- monoclinic hafnium dioxide [P21/c], Ti_Hf-N_O complex, charge 0, spin 1/2, on the O site with 3 Hf at a mean 2.08 Å, about C1 symmetry, nucleus: Ti with 6 O at 1.87 to 2.29 Å and 1 N at 1.95 Å, part of the defect, 1.95 Å from the atom with the most spin: DD-PBE0 on HSE06 geometries (remark: this charge is never the stable one) integrated spin magnetization in the atom's Voronoi volume -0.026 electrons
- 4H-silicon carbide, Ti_Si-As_Si complex, 4H polytype, charge 0, spin 1/2, on the hexagonal site of Si and the quasi-cubic site of Si, about Cs symmetry, nucleus: Si with 4 C at 1.84 to 1.91 Å, 3.0 Å from the atom with the most spin: r2SCAN on HSE06 geometries integrated spin magnetization in the atom's Voronoi volume 0.010 electrons